DFT results

Compound, Space group, System, Theory, Remark, ²⁷Al Fermi contact coupling A_iso [MHz], ²⁷Al anisotropic hyperfine constant b (A∥ = a + 2b) [MHz]
wurtzite AlN, P63mc, "Ga on Al's site next to Li on Al's site, charge +1, spin 3/2, about Cs symmetry, nucleus: Al with 4 N at 1.87 to 1.90 Å, 1.9 Å from the atom with the most spin, mean of 2 alike", PBEsol on HSE06 geometries, the isotropic part lacks core polarization, -7.15, 0.38
α-Al2O3, #167, "(F_O–Cl_O) defect complex, charge -1, spin 1/2, about C1 symmetry, nucleus: Al with 5 O at 1.83 to 2.14 Å, 2.48 Å from the atom with the most spin", DD-PBE0 on HSE06 geometries, this charge is never the stable one; the isotropic part lacks core polarization, 417, 17.2